Calculated properties

crystal & case & functional & remark & lower estimate of log10 of the relative uptake rate, Cu(111) vs. TiO$_{2}$, at T = 250 °C & lower estimate of log10 of the relative uptake rate, Cu(111) vs. TiO$_{2}$, at T = 350 °C & upper limit of log10 of the uptake rate on Cu(111) over that on TiO$_{2}$ at 250 °C & upper limit of log10 of the uptake rate on Cu(111) over that on TiO$_{2}$ at 350 °C \\
\hline
bare Cu(111) versus amorphous TiO2 with 4.1 OH per nm² & initial uptake of tetrakis(tert-butoxo)hafnium with no inhibitor, precursor at 10 Pa & transition-state theory on optB88-vdW//r2SCAN+rVV10 (no better than guessing on published processes) & r2SCAN+rVV10 missed its lab check on sticking probabilities; first steps on ideal surfaces, not a film's selectivity; one patch of a glass that a learned potential made; the limits are for a further step that takes 1 s or no time; this approach missed its lab check on selectivity; uptake on TiO2 may be too high & -4.0 & -6.5 & -1.0 & -2.1 \\